DFT results

4H-silicon carbide, Ti_{Si}-Vac_{Si} pair, 4H polytype, charge -2, spin 1, on the hexagonal site of Si and the quasi-cubic site of Si, about Cs symmetry, nucleus: C with 3 Si at 1.84 Å, 3.33 Å from the atom with the most spin by DD-PBE0 on HSE06 geometries -> A_iso(¹³C) 53.6 MHz, b(¹³C) (where A∥ = a + 2b) 22.7 MHz, Voronoi spin population of the atom 0.514 electrons
carbon [Fd-3m], point defect F_{C}, charge -2, spin 1/2, about Cs symmetry, nucleus: C with 4 C at 1.48 to 1.56 Å, 1.48 Å from the atom with the most spin, mean of 2 alike by HSE06 -> A_iso(¹³C) -23.4 MHz, b(¹³C) (where A∥ = a + 2b) 0.97 MHz, Voronoi spin population of the atom -0.007 electrons, site-projected net spin of s character (PAW sphere) -0.004 electrons, atomic p spin population ρp (PAW sphere) -0.016 electrons